Simulation summary

Within rev-vdW-DF2, NH2NH adsorbed on Rh(111) precovered with 1.9 (MeCp) per nm² (1.57 nm² cell) is found to have a d_min(N–Rh), adsorbate N to surface Rh of 2.08 Å, a N–H bond length in the adsorbate of 1.03 Å and a length of the N–N bond in the adsorbed state of 1.45 Å.